Computed values

optB88-vdW//rev-vdW-DF2 run on the reaction Ir(CH2CH)(C2H4)* → Ir(C2H4)* + CH2CH* on Ir(100) (remark: the same calculation in rev-vdW-DF2 missed its lab check) finished: Ea from the adsorbed reactant = 0.34 eV
rev-vdW-DF2 run on reaction Rh(EtCp)(cod)* → Rh(cyclo[C(CHCH3)CHCHCHCH])(cod)* + H* on Rh(211) precovered with 7.3 CO per nm², 1.78 nm² cell, cod: 1,5-cyclooctadiene (remark: this method missed its lab check on clean surfaces' barriers; the barrier may be too high, as the path starts above the reactants' lowest state) finished: Ea from the adsorbed reactant = 1.21 eV, Ea,app (from the gas-phase reactant) = -0.85 eV, transition-state energy relative to that on the clean surface, both referenced to the gas phase = 1.89 eV
optB88-vdW//rev-vdW-DF2 run on splitting of surface-bound Si2H6 into 2 surface-bound SiH3 fragments on molybdenum(321) with a pre-existing bromine coverage of 6.3 atoms per nm², slab cell with a surface area of 1.11 nm² (remark: the same calculation in rev-vdW-DF2 missed its lab check on clean surfaces' barriers; an adsorbed state may be short-lived; it may split as it lands; the barrier may be far too high, as the path may not begin at the reactant's lowest pose; the layer rearranges into a higher form than its reference, and a lower one may exist; only an estimate, as no saddle converged) finished: Ea from the adsorbed reactant = 0.74 eV
rev-vdW-DF2 run on reaction Ru(CH2CHCHCH2)(PhEt)* → Ru(cyclo[C(CHCH3)CHCHCHCHCH])(CH2CHCHCH2)* + H* on Ru(0001) precovered with 10.1 H per nm², 1.59 nm² cell, PhEt: ethylbenzene (remark: this method missed its lab check on clean surfaces' barriers; an adsorbate's ring lies on the surface, and has nearly left its metal; the search may have missed a lower arrangement of the layer) finished: Ea from the adsorbed reactant = 0.46 eV